Computed values

1. clean Ir(111), surface Ir atom (bonded to 9 Ir, and to F of the adsorbate; level with the adsorbate-free surface's top heavy atom; one of 2 alike) beside the adsorbed product of the step WF5* → WF4* + F* (earlier: WF6 dissociates at its bond to F), coverage 0.98 per nm²: r2SCAN+rVV10 (remark: the product may have lower forms) shortest Ir–Ir bond length 2.67 angstrom, largest bonded Ir–Ir distance 2.78 angstrom, distance from surface Ir to the bonded F atom of the adsorbate 1.94 angstrom